Simulation summary

## hydroxylated α-cristobalite SiO₂(101) (single silanols, 4.9 OH/nm²), band of the O-H stretch of OH bonded to Si (one mode per cell) at the reacting site after the step O-H* + SiH2I2 → O-SiH2I* + HI, 1.6 nm² surface cell
GGA-PBEsol results
remark: the product may have lower forms
mean internuclear distance r of the bonds taking part in the stretch: 0.970 Å